Computed values

With EAM (force field), we obtain for TaCuAl2 [Fmmm] (remark: doubtful: it relaxed to a cell whose proportions differ from the given one's by over 8%) a cell volume per atom of 15 Å³/atom.
Calculations on the (010) m-ZrO2 surface (film 10.5 angstroms in thickness) with DFT-LDA yield an E_vac − E_CBM of 1.9 eV. As measured, ZrO2 (phase not stated) has an electron affinity of 2.4 eV.
Calculations on Sc3In2N5 [C2/m] with rev-vdW-DF2 (remark: doubtful) yield a hole conductivity effective mass (directional harmonic mean) of 0.512 m_e.
Calculations on the (010) PdAuSn8 surface [C222] (film 5.9 angstroms in thickness) with r2SCAN meta-GGA (remark: doubtful: it includes the strain energy of another functional's geometry) yield a surface energy of 0.3 J/m^2.
Calculations on the (001) ZrGe surface [Fm-3m] (film 5.4 angstroms in thickness) with DFT-LDA (remark: doubtful: it includes the strain energy of another functional's geometry) yield a surface energy of 1.3 J/m^2.
With DFT-LDA, we obtain for a sheet of MoSeTe [P-3m1] (2 layers) an E_vac − E_CBM of 4.6 eV.
With r2SCAN meta-GGA, we obtain for SnGeSi4 [C2221] a mean Sn–neighbor distance (4 nearest neighbors) of 2.564 Å.
With WC, we obtain for the (100) LaAlO3 surface [I4/mcm] (film 8.1 angstroms in thickness) an ionization energy of 6.1 eV.
Calculations on a neutral Ga_{i} center in Ga2AsBi [R3m] (28-atom supercell, referenced to the pure elements) with PET-MAD-S 1.6 (machine-learned potential) yield an E_form of 1.6 eV.
With SCAN, we obtain for NaH4PO5 [P21/m] (remark: doubtful) a hole conductivity effective mass (directional harmonic mean) of 7.363 m_e.
With PBE+D3(BJ), we obtain for S substituting for Br in AuBr [Fddd] (under +2% of biaxial strain in the (110) plane, 25% S) a total spin moment ms of the cell of 0.994 μB and a largest on-site spin moment of 0.388 μB.
Calculations on a neutral Cu_{i} center in HfZr2TiO8 [I-4] (cell size N_atoms = 24) with DFT (PBE) yield a maximum host-atom displacement of 0.267 Å.
Calculations on the (11-20) w-BN surface [P63mc] (film 3.8 angstroms in thickness) with DFT (PBEsol) yield an ionization energy of 6.3 eV.
Calculations on a neutral Cu_{i} center in In5AlN2Sb4 [Pm] (cell size N_atoms = 24) with r2SCAN meta-GGA yield a maximum host-atom displacement of 0.256 Å.
With TASK, we obtain for a Ca_{Na} center in NaLi2H3 [P-3m1] (1 out of 9) a total spin moment ms of the cell of 1 μB and a largest on-site spin moment of 0.177 μB.
Calculations on the (010) CoNiF4 surface [Cmmm] (film 13.3 angstroms in thickness) with DFT (PBE) yield an ionization energy of 6.0 eV.
With DFT (PBE), we obtain for the (100) NbSiAs surface [P4/nmm] (film 6.9 angstroms in thickness) a calculated band-gap energy of 0.0 eV. Experimentally, bulk NbSiAs (PbFCl type, P4/nmm) has a band gap of 0 eV (a metal, no gap).
With DFT (PBE), we obtain for Mn3GaN [Pm-3m] a magnetic moment of 0.6 μ_B/atom.
Calculations on the (001) surface of Pd [Fm-3m] (15.5 Å film) with PW91 (remark: doubtful: it includes the strain energy of another functional's geometry) yield a surface energy of 1.5 J/m^2. Experiment gives Pd (fcc, Fm-3m) a mean surface energy of 2.1 J/m².
Calculations on a neutral V_{Ge} center (site 1 of 2) in ScGe2NbO8 [I-4] (cell size N_atoms = 24) with DFT (PBEsol) yield a total spin moment ms of the cell of 4 μB and a largest on-site spin moment of 0.592 μB.
Calculations on an Al_{Si} center (site 1 of 2) in TaSiC2 [P3m1] (1 out of 8) with r²SCAN+D3(BJ)-ATM yield a density of electronic states g(E) within roughly 0.4 eV on either side of the Fermi level of 0.179 states/eV per atom.
Calculations on the (110) W surface (film 8.9 angstroms in thickness) with WC (remark: doubtful: it includes the strain energy of another functional's geometry) yield a surface energy of 3.5 J/m^2. Measurements on W (Im-3m) find a mean surface energy of 3 J/m².
Calculations on the (10-10) MgCd2O3 surface [P-3m1] (film 5.6 angstroms in thickness) with PET-OMat-S (machine-learned potential) yield a surface energy of 1.1 J/m^2.
Calculations on a 2D sheet of NbWS2Se2 [Cm] (N = 2 layers) with r²SCAN+D3(BJ) (remark: doubtful) yield a workfunction of 5.6 eV.
Calculations on the (010) BeCd2SSe2 surface [Imm2] (film 18.4 angstroms in thickness) with DFT (PBEsol) yield an E_vac − E_CBM of 4.3 eV.
Calculations on MgCdZn2SeS3 [Cm] with PET-OMat-S (machine-learned potential) yield a cell volume per atom of 23 Å³/atom.
With MACE-MPA-0 (machine-learned potential), we obtain for CoNiGeSi [P21] an arithmetic mean of the Voigt and Reuss shear moduli of 72.09 GPa, a polycrystalline Young's modulus (Hill) of 191.3 GPa, a Poisson's ratio from the Hill-averaged bulk and shear moduli of 0.327, a longitudinal sound speed in the polycrystalline material of 6.026 km s⁻¹, a polycrystalline shear wave velocity of 3.056 km s⁻¹ and a θD from elastic constants of 448.7 K.
With r2SCAN meta-GGA, we obtain for the (11-20) ordered Cd0.5Zn0.5Se surface [P3m1] (film 6.2 angstroms in thickness) an average distance from each atom to its closest neighbor of 2.460 Å, a slab thickness between the outermost nuclei of 4.644 Å and a minimum interatomic distance of 2.377 Å.
Calculations on the (001) surface of ScAlO3 perovskite [Pnma] (9.9 Å film) with r2SCAN meta-GGA yield an ionization energy of 6.6 eV.
Calculations on a sheet of Al4PN3 with DFT (PBEsol) (remark: doubtful: the cell and its end members may not have kept one structure) yield a ΔE_mix vs. isostructural 2D AlN and 2D AlP of 173.8 meV atom⁻¹.
Calculations on Sr4Pt3AuAs4 [P63/mmc] with DFT (PBE) (remark: doubtful) yield a density of electronic states g(E) within roughly 0.4 eV on either side of the Fermi level of 0.424 states/eV per atom and a mixing enthalpy with respect to P63/mmc SrPtAs and P63/mmc SrAuAs of 2.283 meV atom⁻¹.
Calculations on a 2D sheet of In6TeSSe4 [Cm] (N = 2 layers) with PBE+D3(BJ) yield a cleaving energy of 0.3 J/m^2.